Compound & Case & Functional & Remark & Ionization potential [eV] \\
\hline
GeSb2SeTe3 & sheet, +2.4% biaxial strain in its plane & PW91 & doubtful & 5.19 \\
As2 Bi1 Sb1 Se3 Te3 & two-dimensional crystal & DFT (r2SCAN) & doubtful & 5.42 \\
zirconium nitride bromide & two-dimensional crystal, isotropic in-plane strain of +1% & RPBE & - & 6.35 \\
As1 Se3 Sn1 & two-dimensional crystal, uniaxially strained in-plane by +4.8%, normal to a shortest lattice vector, remaining dimensions unchanged & DFT-PBEsol & - & 5.35 \\
antimony selenide & two-dimensional crystal & HSE06@PBE & - & 5.63 \\
S4 Sn1 Zr1 & two-dimensional crystal & hybrid DFT (HSE06) & - & 7.17 \\
Mg2SiSe6S & sheet, +1.5% biaxial strain in its plane & DFT-PBE & doubtful: the cells may differ in a second way, such as a distortion that only some of them made, so their differences needn't come from the stated change & 6.04 \\
SbAsN2 & sheet, +1.5% biaxial strain in its plane & LAK & - & 5.08 \\
Br6 Pb1 Ti1 & two-dimensional crystal, uniaxial strain of +3.2% parallel to the shortest primitive vector, no Poisson relaxation & hybrid DFT (HSE06) & - & 7.25 \\
GeSe & sheet & DFT (r2SCAN) & doubtful & 6.27 \\
Ga1 In5 Te6 & two-dimensional crystal & optB86b-vdW & - & 5.51 \\
Cr1 O6 W1 & two-dimensional crystal & DFT-PBE & doubtful & 7.72 \\